indium aluminum oxide InAlO3 in Cm / GGA-PBEsol / formation energy -2.23 eV per atom
WMo2Si6 in C222 / GGA-PBE / formation energy -0.40 eV per atom
ordered GaTe0.5Se0.5 in R3m / DFT-LDA (remark: doubtful: it includes the strain energy of another functional's geometry) / formation energy -0.40 eV per atom
cobalt copper silicide CoCuSi4 in R-3m / GGA-PBE (remark: doubtful: it includes the strain energy of another functional's geometry) / formation energy -0.15 eV per atom
scandium aluminum nitride Sc2AlN3 in Immm / GGA-PBEsol / formation energy -1.74 eV per atom
In2GaTe2Se in P3m1 / revPBE (remark: doubtful: it includes the strain energy of another functional's geometry) / formation energy -0.28 eV per atom
BiScSb2Te6 in Pm / MACE-MPA-0+D3(BJ) (machine-learned potential) / formation energy -0.42 eV per atom
FeMn intermetallic in Pm-3m / SevenNet-0 (machine-learned potential) / formation energy 0.06 eV per atom
PtNiGa2 intermetallic in P4/mmm / MACE-MPA-0 (machine-learned potential) (remark: doubtful: it relaxed to a cell whose proportions differ from the given one's by over 8%) / formation energy -0.42 eV per atom
wurtzite AlN in P63mc / GGA-PBEsol / formation energy -1.45 eV per atom [experiment: formation enthalpy = -76.1 kcal/mol (298 K, dissociation pressure)]
vanadium cobalt nickel silicide V2CoNiSi8 in C2/m / MS2 (remark: doubtful: it includes the strain energy of another functional's geometry) / formation energy -0.09 eV per atom
rutile TiO2 / SevenNet-l3i5+D3(BJ) (machine-learned potential) / formation energy -3.05 eV per atom [experiment: formation enthalpy = -944 kJ/mol (rutile, 298 K)]
Ga2Al2Bi3As in Fmm2 / GGA-PBE (remark: doubtful: it includes the strain energy of another functional's geometry) / formation energy -0.04 eV per atom
GaInPAs in R3m / WC / formation energy -0.22 eV per atom
Ga3B3AsSb5 in Cm / DFT-LDA / formation energy 0.23 eV per atom
CdSiCS in P3m1 / PET-OMAD-S (machine-learned potential) / formation energy 0.04 eV per atom